{"formula": "SrFe₂HfO₆", "sg": "R32", "xc": "DFT-PBE", "remark": "not the ground state", "formation energy [eV/atom]": -2.09}
{"formula": "MgCdSSe", "sg": "R3m", "xc": "DFT (LDA)", "formation energy [eV/atom]": -1.04}
{"formula": "HfZr₃Se₈", "sg": "Pmm2", "xc": "SevenNet-l3i5 (machine-learned potential)", "remark": "doubtful: it relaxed to a cell whose proportions differ from the given one's by over 8%", "formation energy [eV/atom]": -1.10}
{"formula": "PbRuO₂S", "sg": "P4/mmm", "xc": "DFT-PBEsol", "formation energy [eV/atom]": -0.70}
{"formula": "ScGaP₂", "sg": "P3m1", "xc": "PW91", "formation energy [eV/atom]": -0.69}
{"formula": "AuCuSi4Sn4", "sg": "C2", "xc": "MACE-MPA-0 (machine-learned potential)", "formation energy [eV/atom]": 0.15}
{"formula": "Mn4TiSnO8", "sg": "I-4m2", "xc": "PBE+U", "formation energy [eV/atom]": -2.34}
{"formula": "calcium diiodide", "case": "2D slab", "xc": "rSCAN", "remark": "doubtful: it includes the strain energy of another functional's geometry", "formation energy [eV/atom]": -2.00}
{"formula": "LuNbSe₄", "sg": "P6̄m2", "xc": "DFT (LDA)", "formation energy [eV/atom]": -0.93}
{"formula": "HfSi₅N₈", "sg": "Pm", "xc": "DFT-r2SCAN", "remark": "doubtful", "formation energy [eV/atom]": -1.29}
{"formula": "InSbNAs", "sg": "R3m", "xc": "DFT-PBEsol", "formation energy [eV/atom]": 0.32}
{"formula": "KNaCo₄Se₄", "sg": "C2/m", "xc": "DFT-PBEsol", "remark": "doubtful: it includes the strain energy of another functional's geometry", "formation energy [eV/atom]": -0.43}